First-principles data

At the r2SCAN level, Ca2Cu2AsSb(11-20) in P-6m2 (4.3 Å film) shows an average distance from each atom to its closest neighbor of 2.548 Å, a distance between the top and bottom atomic planes of the slab of 2.695 Å and a shortest interatomic distance of 2.335 Å.
According to r2SCAN, ordered PdIn0.5Ga0.5(1 1 0) in P4/mmm (4.3 Å film) has an average distance from each atom to its closest neighbor of 2.669 Å, a distance between the top and bottom atomic planes of the slab of 2.356 Å and a shortest interatomic distance of 2.601 Å.
According to r2SCAN, V3W2Mo3(0 1 0) in Immm (8.7 Å film) has an average distance from each atom to its closest neighbor of 2.615 Å, a distance between the top and bottom atomic planes of the slab of 6.517 Å and a shortest interatomic distance of 2.567 Å.
At the r2SCAN level, the (11-20) surface of ScPbIO6 in P312 (8.1 Å film) shows an average distance from each atom to its closest neighbor of 1.911 Å, a distance between the top and bottom atomic planes of the slab of 7.827 Å and a shortest interatomic distance of 1.765 Å.
At the HSE06 level, orthorhombic silver indium sulfide(1 0 0) (7.0 Å film) shows an average distance from each atom to its closest neighbor of 2.416 Å, a distance between the top and bottom atomic planes of the slab of 5.231 Å and a shortest interatomic distance of 2.392 Å.
At the r2SCAN level, the (100) surface of LaPtBN in P4/nmm (5.7 Å film) shows an average distance from each atom to its closest neighbor of 1.867 Å, a distance between the top and bottom atomic planes of the slab of 4.087 Å and a shortest interatomic distance of 1.389 Å.
At the HSE06+D3 level, a sheet of In2S3 in Cm (1 layer) shows an average distance from each atom to its closest neighbor of 2.494 Å, a distance between the outermost atomic planes of 6.056 Å, an a-axis lattice constant of 3.781 Å and a cell length b of 6.688 Å.
According to PBEsol, PtNi2Cu3(11-20) in P3m1 (6.5 Å film) has an average distance from each atom to its closest neighbor of 2.414 Å, a distance between the top and bottom atomic planes of the slab of 5.374 Å and a shortest interatomic distance of 2.304 Å.
At the r2SCAN level, PdAuCuSn2(11-20) in P3m1 (8.8 Å film) shows an average distance from each atom to its closest neighbor of 2.662 Å, a distance between the top and bottom atomic planes of the slab of 7.171 Å and a shortest interatomic distance of 2.560 Å.
At the r2SCAN level, the (100) surface of Ga3AlBAs5 in Imm2 (5.8 Å film) shows an average distance from each atom to its closest neighbor of 2.336 Å, a distance between the top and bottom atomic planes of the slab of 4.480 Å and a shortest interatomic distance of 2.040 Å.
According to r2SCAN, Hf2Nb2Zn(1 0 1) in I4/mmm (9.8 Å film) has an average distance from each atom to its closest neighbor of 2.786 Å, a distance between the top and bottom atomic planes of the slab of 8.664 Å and a shortest interatomic distance of 2.684 Å.
At the r2SCAN level, BaRh2Sb(11-20) in R-3m (6.7 Å film) shows an average distance from each atom to its closest neighbor of 2.741 Å, a distance between the top and bottom atomic planes of the slab of 4.657 Å and a shortest interatomic distance of 2.550 Å.
At the PBEsol level, MgAuBiTe3(0 1 0) in P2_1/m (8.8 Å film) shows an average distance from each atom to its closest neighbor of 2.768 Å, a distance between the top and bottom atomic planes of the slab of 7.647 Å and a shortest interatomic distance of 2.604 Å.
According to r2SCAN, scheelite-type calcium molybdate(0 0 1) in I4_1/a (8.5 Å film) has an average distance from each atom to its closest neighbor of 1.877 Å, a distance between the top and bottom atomic planes of the slab of 7.550 Å and a shortest interatomic distance of 1.753 Å.
According to r2SCAN, Au2In2SnBi(11-20) in R3m (6.9 Å film) has an average distance from each atom to its closest neighbor of 2.821 Å, a distance between the top and bottom atomic planes of the slab of 5.040 Å and a shortest interatomic distance of 2.730 Å.
According to r2SCAN, ordered Zr0.5Ti0.5N(0 0 1) in I4_1/amd (6.6 Å film) has an average distance from each atom to its closest neighbor of 2.140 Å, a distance between the top and bottom atomic planes of the slab of 4.620 Å and a shortest interatomic distance of 2.016 Å.
According to r2SCAN, Sc3AsTe(1 0 0) in P2_1/m (12.8 Å film) has an average distance from each atom to its closest neighbor of 2.777 Å, a distance between the top and bottom atomic planes of the slab of 11.86 Å and a shortest interatomic distance of 2.674 Å.
At the HSE06 level, InRhO3 perovskite(1 0 0) (10.8 Å film) shows an average distance from each atom to its closest neighbor of 2.014 Å, a distance between the top and bottom atomic planes of the slab of 9.808 Å and a shortest interatomic distance of 1.909 Å.
According to r2SCAN, the (100) surface of V4NiGa in Cmmm (9.8 Å film) has an average distance from each atom to its closest neighbor of 2.470 Å, a distance between the top and bottom atomic planes of the slab of 7.779 Å and a shortest interatomic distance of 2.440 Å.
According to r2SCAN, Nb3Ge2(1 0 0) in P4/mbm (6.8 Å film) has an average distance from each atom to its closest neighbor of 2.624 Å, a distance between the top and bottom atomic planes of the slab of 5.510 Å and a shortest interatomic distance of 2.599 Å.
According to r2SCAN, LuScO2(11-20) in R-3m (6.9 Å film) has an average distance from each atom to its closest neighbor of 2.046 Å, a distance between the top and bottom atomic planes of the slab of 5.215 Å and a shortest interatomic distance of 1.988 Å.
At the r2SCAN level, SrNiSi3(1 0 0) in I4mm (8.3 Å film) shows an average distance from each atom to its closest neighbor of 2.467 Å, a distance between the top and bottom atomic planes of the slab of 6.588 Å and a shortest interatomic distance of 2.214 Å.
At the PBEsol level, Gd2SCl4(0 0 1) in C2/c (3.4 Å film) shows an average distance from each atom to its closest neighbor of 2.594 Å, a distance between the top and bottom atomic planes of the slab of 3.459 Å and a shortest interatomic distance of 2.526 Å.
According to HSE06, In2MnZr2S6(0 1 0) in C2/m (5.4 Å film) (remark: not the ground state) has an average distance from each atom to its closest neighbor of 2.564 Å, a distance between the top and bottom atomic planes of the slab of 4.026 Å and a shortest interatomic distance of 2.427 Å.
At the r2SCAN level, PdAl2(1 1 0) in Fm-3m (18.7 Å film) shows an average distance from each atom to its closest neighbor of 2.527 Å, a distance between the top and bottom atomic planes of the slab of 16.59 Å and a shortest interatomic distance of 2.476 Å.
At the PBEsol level, a (110)-oriented slab of IrRhZnSn (about 9 Å thick, with Ru for the outermost Ir) shows an average distance from each atom to its closest neighbor of 2.620 Å, a distance between the outermost atomic planes of 6.893 Å and a d_NN between a substituted site and the rest of the film of 2.580 Å.
At the r2SCAN level, Mn3Co(0001) in P6_3/mmc (5.8 Å film) shows an average distance from each atom to its closest neighbor of 2.440 Å, a distance between the top and bottom atomic planes of the slab of 4.809 Å and a shortest interatomic distance of 2.430 Å.
According to r2SCAN, FeCo5(0 1 0) in Cmmm (5.3 Å film) has an average distance from each atom to its closest neighbor of 2.483 Å, a distance between the top and bottom atomic planes of the slab of 3.532 Å and a shortest interatomic distance of 2.483 Å.
At the r²SCAN+rVV10 level, an isolated sheet of Sn2Te3 in Pnma (1 layer) shows an average distance from each atom to its closest neighbor of 2.935 Å, a distance between the outermost atomic planes of 7.022 Å, an a-axis lattice constant of 4.217 Å and a cell length b of 9.673 Å.
According to r2SCAN, LaNiAu2(0 0 1) in Cmcm (11.2 Å film) has an average distance from each atom to its closest neighbor of 2.671 Å, a distance between the top and bottom atomic planes of the slab of 10.24 Å and a shortest interatomic distance of 2.598 Å.
At the r2SCAN level, Ba5ZnIn2(0 1 0) in Pbam (14.1 Å film) shows an average distance from each atom to its closest neighbor of 3.512 Å, a distance between the top and bottom atomic planes of the slab of 13.68 Å and a shortest interatomic distance of 3.366 Å.
At the r2SCAN level, TiV2Ir(1 1 0) in Ama2 (7.8 Å film) shows an average distance from each atom to its closest neighbor of 2.431 Å, a distance between the top and bottom atomic planes of the slab of 6.948 Å and a shortest interatomic distance of 2.332 Å.